First-principles data

Compound, System, Functional, Remark, κ_L reduction at room temperature [%], 300 K thermal resistivity rise due to defects [m K/kW]
3C-SiC, "Rh(Si), 1×10²⁰ cm⁻³ of defects in the +1 charge state, neglecting phonon-carrier scattering", PBEsol (partly with r²SCAN force constants) + T-matrix and Boltzmann transport, "the same calculation in r2SCAN missed its lab check on dopants that give free carriers; the defect's scattering is probably a little low; may not be converged in the phonon mesh; from a small supercell, whose images affect the defect strongly", 59, 3.0